Simulation summary

We ran Meep, on r2SCAN on TiW3P4 (P-6m2, #187) and found that its dense-line contrast of the mask is 95.0 % and its two-pitch best-focus delta of the mask is 5.5 nm. We ran DFT (r2SCAN) on FeGa2Se4 (P-42m, #111) and found that its density is 5.00 g/cm^3, its decomposition energy (negative if stable) is 3 meV atom⁻¹ and its cohesive energy per atom is 3.54 eV/atom. When AgMg2InTe4 (Pmn21) is calculated with r2SCAN+rVV10, the total magnetic moment per atom is 0.00 μ_B/atom. We ran r2SCAN+rVV10 on YSbSe3 (P2_1/m, #11) and found that its mean free path above which phonons carry half of the heat at 300 K (Boltzmann transport, r²SCAN) is 42.0 nm and its Γ_4ph/Γ_total of heat-carrying phonons at 300 K (r2SCAN, BTE) is 4.8 %. We ran hybrid DFT (HSE06) on Cu2InSe3 (Cc, #9) and found that its calculated E_g is 0.00 eV. We ran r2SCAN+rVV10 on BaZrN2 (P4/nmm, #129) and found that its density is 5.88 g/cm^3, its decomposition energy (negative if stable) is -135 meV atom⁻¹ and its cohesive energy per atom is 6.03 eV/atom. When SrZnOS (Cmcm) is calculated with hybrid DFT (HSE06), the volume per atom is 17.7 A^3/atom. We ran DFT (r2SCAN) on NaIrO3 (Cmcm) and found that its volume per atom is 11.2 A^3/atom. We ran DFT (r2SCAN) on LiLuTeS (P3m1, #156) and found that its calculated E_g is 2.07 eV. When Ca2CoIrO6 (P2_1/c, #14) is calculated with DFT (r2SCAN), the density is 6.31 g/cm^3, the decomposition energy (negative if stable) is 54 meV atom⁻¹ and the cohesive energy per atom is 5.27 eV/atom. When YZrSb (I4/mmm, #139) is calculated with DFT (r2SCAN), the density is 6.58 g/cm^3, the decomposition energy (negative if stable) is 15 meV atom⁻¹, the cohesive energy per atom is 5.05 eV/atom and the DOS at the Fermi level is 0.94 per eV per atom. When Ca7LaN3 (P3m1, #156) is calculated with DFT (r2SCAN), the ratio of the two largest principal plasma energies (smaller/larger) is 1, the planar-surface α_s is 63 %, the light transmittance τ_v of a layer of thickness 10 nm under daylight illumination is 68 %, the −Re(ε)/Im(ε) at a wavelength of 633 nm is 0.00, the optical reflectivity at a wavelength of 633 nm is 30 % and the reflectivity difference ΔR between polarisations at λ = 633 nm is 4 points. We ran DFT (r2SCAN) on a (21-30)-oriented BaNbS3 surface (P6_3/mmc, #194) and found that its E_surf is 0.33 J m⁻². We ran r2SCAN+U with independent particles and r2SCAN+U's gap, at 589 nm on CuNb2O6 (Pbcn) and found that its birefringence Δn at 589 nm for a photon energy below the direct gap is 0.105 and its refractive index at 589 nm (for photon energies below the direct gap) is 2.57. We ran Boltzmann equation in r2SCAN on KBH4 (P4_2/nmc, #137) and found that its r2SCAN average phonon linewidth-to-frequency ratio at 300 K is 30.0 %. We ran HSE06, of the electrons alone, at long wavelengths on PbDy2S4 (Pnma) and found that its birefringence magnitude is 0.039 and its refraction index is 2.587. We ran Boltzmann transport with scattering in proportion to the density of states (r2SCAN's bands fitted to HSE06's, with spin-orbit coupling) on Cu2HgSiS4 (I-42m, #121) (temperature: 600, bands: hse06, doping: 19) and found that its thermopower at n = 10¹⁹ cm⁻³ and T = 600 K with a scattering rate proportional to the density of states is -152 μV K⁻¹ and its Seebeck coefficient at 600 K and a hole concentration of 10¹⁹ cm⁻³ (scattering rate proportional to the DOS) is 419 μV K⁻¹. When Mg2HgTe3 (Cc, #9) is calculated with DFT (r2SCAN), the largest squared coupling factor of the longitudinal thickness mode is 0.2 %, the largest d_33 over all crystal orientations is 2.9 pC/N, the piezoelectric coefficient e_33 along the direction of its maximum is 0.11 C/m2, the maximum effective transverse piezoelectric coefficient e31,f is 0.10 C/m2, the piezoelectric voltage coefficient g_33 along the direction of its maximum is 30.7 mV m/N and the largest ratio of the squared effective piezoelectric coefficient e31,f to the absolute permittivity is 0.1 GPa. We ran DFT (r2SCAN) on Lu4Zr3O12 (P-1, #2) and found that its K_0 is 176 GPa. We ran DFT (r2SCAN) on spinel Lu2CdSe4 and found that its total magnetic moment per atom is 0.00 μ_B/atom. We ran DFT (r2SCAN) on tetragonal SrMoO4 and found that its calculated Kane energy E_P of the lowest direct interband transition is 0.00 eV. We ran DFT (r2SCAN) on Na2MgSiO4 (Pc, #7) and found that its formation energy is -2.68 eV/atom. When Ba3CuZn3 (Imm2, #44) is calculated with r2SCAN, from the optical spectrum, the Drude plasma frequency is 3.12 eV. We ran r2SCAN+rVV10 on Sr3CdO4 (Pm-3m) and found that its K_0 is 105 GPa.